Computed values

Cd₂Be₂SeTe₃ (R3m, no. 160)
functional: PET-MAD-S 1.6 (machine-learned potential)
C44: 20.51 GPa
Poisson's ratio (Voigt–Reuss–Hill average): 0.292
longitudinal sound velocity vl (polycrystalline): 3.799 km s⁻¹
polycrystalline transverse sound velocity: 2.060 km s⁻¹
θD from the mean sound velocity: 228.0 K

bcc Mo
functional: DFT-LDA
C44: 108.6 GPa
Poisson's ratio (Voigt–Reuss–Hill average): 0.307
longitudinal sound velocity vl (polycrystalline): 6.597 km s⁻¹
polycrystalline transverse sound velocity: 3.480 km s⁻¹
θD from the mean sound velocity: 469.8 K
experimental value: C44 = 109 GPa (single crystal, 293 K), Poisson's ratio = 0.307, longitudinal speed of sound = 6250 m/s (298 K), transverse speed of sound = 3510 m/s, or 3.51 km/s, Debye temperature = 440 K (calorimetric, enriched isotope Mo-100, ac calorimetry)

AlGa₂N₃ (P3m1, no. 156)
functional: PET-MAD-S 1.6 (machine-learned potential)
C44: 100.7 GPa

Hg₆HfMg (P-6m2, no. 187)
functional: PET-OMat-S (machine-learned potential)
C44: 13.38 GPa
Poisson's ratio (Voigt–Reuss–Hill average): 0.449

Li4BaSe2I2 (P4/mmm)
functional: MACE-MPA-0 (machine-learned potential)
C44: 6.76 GPa
Poisson's ratio (Voigt–Reuss–Hill average): 0.296
longitudinal sound velocity vl (polycrystalline): 3.234 km s⁻¹
polycrystalline transverse sound velocity: 1.740 km s⁻¹
θD from the mean sound velocity: 184.4 K

Zr3Si3N8 (P-6)
functional: PET-OMat-S (machine-learned potential)
C44: 33.73 GPa
Poisson's ratio (Voigt–Reuss–Hill average): 0.368
longitudinal sound velocity vl (polycrystalline): 6.673 km s⁻¹
polycrystalline transverse sound velocity: 3.048 km s⁻¹
θD from the mean sound velocity: 426.1 K

InGa2P3 (P63mc), on the lattice of InGa2As3
functional: GGA-PBE
C44: 30.85 GPa
Poisson's ratio (Voigt–Reuss–Hill average): 0.123
longitudinal sound velocity vl (polycrystalline): 4.661 km s⁻¹
polycrystalline transverse sound velocity: 3.056 km s⁻¹
θD from the mean sound velocity: 337.7 K

AlAg₂Li (Fm-3m, no. 225), same cell size and shape as LiAg₂In
functional: GGA-PBE
C44: 34.24 GPa
Poisson's ratio (Voigt–Reuss–Hill average): 0.243
longitudinal sound velocity vl (polycrystalline): 3.300 km s⁻¹
polycrystalline transverse sound velocity: 1.924 km s⁻¹
θD from the mean sound velocity: 240.7 K

InSi₂SbO₈ (I-4m2, no. 119)
functional: PET-MAD-S 1.6 (machine-learned potential)
C44: 97.17 GPa
Poisson's ratio (Voigt–Reuss–Hill average): 0.292
longitudinal sound velocity vl (polycrystalline): 7.848 km s⁻¹
polycrystalline transverse sound velocity: 4.254 km s⁻¹
θD from the mean sound velocity: 641.4 K

MnFe2Co (R-3m)
functional: MACE-MPA-0 (machine-learned potential)
C44: 48.73 GPa
Poisson's ratio (Voigt–Reuss–Hill average): 0.343
longitudinal sound velocity vl (polycrystalline): 4.870 km s⁻¹
polycrystalline transverse sound velocity: 2.380 km s⁻¹
θD from the mean sound velocity: 356.2 K

L10 ZnPt (P4/mmm, no. 123)
functional: PET-OMAD-S (machine-learned potential)
C44: 80.13 GPa
Poisson's ratio (Voigt–Reuss–Hill average): 0.340
longitudinal sound velocity vl (polycrystalline): 4.221 km s⁻¹
polycrystalline transverse sound velocity: 2.081 km s⁻¹
θD from the mean sound velocity: 289.0 K

Ta₂Si₃C₅ (R3m, no. 160)
functional: PET-OMat-S (machine-learned potential)
C44: 61.37 GPa
Poisson's ratio (Voigt–Reuss–Hill average): 0.278
longitudinal sound velocity vl (polycrystalline): 6.880 km s⁻¹
polycrystalline transverse sound velocity: 3.814 km s⁻¹
θD from the mean sound velocity: 552.8 K